Computed values

Substitutional Au on the B site at the B-core 90° Shockley partial in cubic BAs in F$\bar{4}$3m (Burgers vector 1/6⟨112⟩, line along ⟨110⟩, glide plane (111), core structure: glide set, with the double-period reconstruction, one defect per 13.5 Å of line) was studied in DFT (r2SCAN) (remark: this method missed its lab check in Si; the clean dislocation would itself be charged), where its E$_b$ to the dislocation (E$_b$ > 0 attractive), E$_F$ at midgap, q$_{core}$ = 0, q$_{bulk}$ = -1 equals 2.04 eV. the intermediate in the aqueous cleavage of the Si-Si bond of Si(SiH3)2(OH)-SiH3 (a cluster model of silicon) by water (helped by NH3) (3 further explicit waters, etchant at 1 mol/L, direct path with no adduct; at this point: with the bond broken and a new group on the center) was studied in ωB97M-V/SMD//B3LYP-D4, where its central Si atomic charge (IAO) equals 1.02 e and its IAO charge q(Si) of the leaving atom equals -0.24 e. Within r2SCAN+rVV10, Mn_6/m-HfO$_2$($\bar{1}$11) with 2.3 terminal OH/nm² and 2.3 bridging OH/nm² (lowest-energy structure found, unreacted with the surface) (remark: this method missed its lab check; rests on an intact structure that is metastable against reacting with the surface) is found to have an energy per atom to break the cluster up completely into isolated adatoms on the surface of 0.69 eV, a dissociation energy for loss of one atom as an isolated adatom of 1.09 eV, a cohesive energy per atom of the adsorbed cluster, including its bonding to the surface, vs. free atoms (positive = bound) of 2.05 eV, a fragmentation energy into adsorbed clusters of 4 and 2 atoms of 0.76 eV and a fragmentation energy into adsorbed clusters of 3 and 3 atoms of 1.33 eV. Within PBEsol ΔSCF on r2SCAN+rVV10 geometries, a surface Ni atom (bonded to H and 9 Ni; level with the adsorbate-free surface's top heavy atom; one of 2 alike) beside the adsorbed product of the step SiH4 → SiH3* + H* on bare Ni(111) (coverage 1.20 per nm²) (remark: its lab check passed, but had no case like this; its calibration, in a metal, may not carry over; the product may have lower forms; about the mean of a spin-split line) is found to have an E$_B$(Ni 2p3/2) (E$_F$ = 0, calibrated to one experimental line) of 851.88 eV. The reaction O-H* + SiH3Me → O-SiH2Me* + H2 (first ligand exchange) on α-cristobalite SiO2(101) with 4.9 single silanols per nm² (1.63 nm² cell) was studied in transition-state theory on rev-vdW-DF2//r2SCAN+rVV10 (remark: r2SCAN+rVV10 missed its lab check on barriers), where its log10 of the barrier-crossing rate in s⁻¹ per vacant site from the gas phase at 100 °C and 1 Torr equals -15.6, its log10 of the barrier-crossing rate in s⁻¹ per vacant site from the gas phase at 200 °C and 1 Torr equals -12.0, its log10 of the barrier-crossing rate in s⁻¹ per vacant site from the gas phase at 300 °C and 1 Torr equals -9.6, its log10 of the barrier-crossing rate in s⁻¹ per vacant site from the gas phase at 400 °C and 1 Torr equals -8.0, its log10 of the first-order rate constant in s⁻¹ for barrier crossing from the adsorbed state at 100 °C equals -9.2 and its log10 of the first-order rate constant in s⁻¹ for barrier crossing from the adsorbed state at 200 °C equals -4.9. Within hybrid DFT (HSE06), H interstitial in amorphous In-Sn-Zn-O (In:Sn:Zn = 4:1:1) (150-atom supercell, sample 5, E$_F$ at the CBM, referenced to ½H$_2$) (remark: a learned potential made the glass; not checked against measurements) is found to have a formation energy at the most stable site in charge state +1 of -1.69 eV and a formation energy at the energetically preferred site for net charge -1, taking only the hydride form for the -1 state of 1.01 eV. Within r2SCAN+rVV10, the reaction Si-N + HCl → Si-Cl + H-N of one molecule with one Si-N bond in non-crystalline Si$_4$O$_5$N$_2$ (at one 1.84 Å bond picked for a low product, with the attacked Si bonded to 3 O and 1 N, and the leaving N to 3 Si at angles of 110° and 142° to the bond, in the product) (remark: a learned potential made the glass) is found to have an internuclear distance r between the attacked silicon and the leaving nitrogen of 3.62 angstrom, a distance of the molecule's chlorine atom from the attacked silicon atom of 2.03 angstrom, a Cl(molecule)–H(transferred) distance of 2.57 angstrom and a d(N_leaving–H_transferred) of 1.01 angstrom. Within r2SCAN ΔSCF on HSE06 geometries, a Hf atom (bonded to 1 N at 2.05 Å and 6 O at 2.05 to 2.51 Å; 0.3 Å into the amorphous SiO2 from the SiO2/HfO2 interface nearest the channel's lower face) in a stack of HfO$_2$/SiO$_2$/Si(001) structure with nitridation of the SiO$_2$ layer (remark: atoms' shifts narrowly missed their lab check; one small model of the interface; a final state kept from drawing electrons into an empty level; the frozen core made Hf's shifts 21% too large in test molecules; includes this model's interface dipole) is found to have a ΔBE(Hf 4f) vs. the amorphous HfO$_2$ interior mean of 0.33 eV. Within ωB97M-V//ωB97X-D3(BJ), gaseous CoCp(CO)(NCMe) (name: (acetonitrile)(carbonyl)(cyclopentadienyl)cobalt) (remark: not checked against measurements; the double hybrid and the other functionals disagree; a ground state's spin is unsure) is found to have a first vertical ionization energy of 5.73 eV and an adiabatic ionization energy of 5.50 eV. Within PBEsol ΔSCF on r2SCAN geometries, an O atom (bonded to 4 Al at 1.84 to 2.08 Å; 2.5 Å from the defect's centre; 4.4 Å into the amorphous Al2O3 from the electrode's outer plane) at an O vacancy (3.7 Å into the amorphous Al2O3 from the electrode's outer plane) in a stack of amorphous Al$_2$O$_3$ sandwiched between Mo(110) electrodes with 6.2 additional O atoms/nm² (remark: atoms' shifts narrowly missed their lab check; one small model of the interface; the stack has a lower, rebuilt form; the shift's zero is unsure by a few tenths of an eV) is found to have a ΔBE(O 1s) vs. the defect-free a-Al$_2$O$_3$ average at 3–5.5 Å from the metal of 1.16 eV, an O 1s initial-state BE shift relative to the average for atoms between 3 and 5.5 Å from the metal in pristine amorphous Al$_2$O$_3$ of 1.40 eV and an O 1s ΔBE, final-state part (ref. mean line 3–5.5 Å from the metal in defect-free a-Al$_2$O$_3$) of -0.24 eV. Within r2SCAN+rVV10//rev-vdW-DF2, Ta(CH3)3(NH)Cl2 adsorbed on N-terminated ε-TaN(10-11) (remark: the same calculation in rev-vdW-DF2 missed its lab check; some starts fell apart, so it may be short-lived) is found to have a reaction energy of formation from solid tantalum and the gases CH$_4$, HCl, NH$_3$ and H$_2$ of -3.61 eV. cyclo[C(CHO)CHCHCHCH]* → cyclo[C(CO)CHCHCHCH]* + H* on Pt(111) was studied in rev-vdW-DF2 (remark: not checked against measurements), where its reaction energy with each species adsorbed separately equals -0.46 eV. outward H diffusion at Al-terminated θ-CuAl$_2$(001) (9.6 H/nm² adlayer (7/cell), weakest-bound atom, 2.15–5 Å deep → subsurface ≤ 2.15 Å deep, most stable site of each range, rest on the surface) was studied in r2SCAN+rVV10 on rescaled rev-vdW-DF2 geometries (remark: not checked against measurements; a lower minimum on the inner side makes the barrier from there higher; the saddle leads to a state with another adatom moved; not the effective barrier, as the route passes a lower minimum that would trap the atom), where its energy of the saddle point relative to the starting site, without zero-point energy equals 0.39 eV. an O vacancy with added 2 H near the interface of amorphous SiO2 on β-Ga2O3(-201) (1.0 Å into the β-Ga2O3 from interface 1) was studied in HISS (remark: one site in one model; the passivant doesn't stay bonded at the defect; a nearby site is lower; a lower state of another sort isn't counted; includes a wider rearrangement of the stack; its depth differs with its charge; the same calculation in HSE06 missed its lab check), where its ε(+4/+2) − E$_{VBM}$(β-Ga$_2$O$_3$) equals 2.60 eV. the gas-phase oxidative addition Rh(EtCp)(CO) + HF → RhH(EtCp)F(CO) was studied in r2SCAN-D4//ωB97X-D3(BJ) (remark: the same calculation in ωB97M-V missed its lab check on activation energies), where its enthalpy of activation at 298 K (singlet pathway, from separated reactants) equals -21.6 kJ mol⁻¹. Within r2SCAN+rVV10, acetic acid adsorbed on GaN(10-10), with one NH2 on each top Ga and one H on each top N (adsorbed as the whole molecule, 1.01 per square nanometre) (remark: not checked against measurements; at best metastable, as a reacted form is lower in r2SCAN+rVV10) is found to have an adsorption energy E$_{ads}$ (negative = exothermic) of -0.85 eV.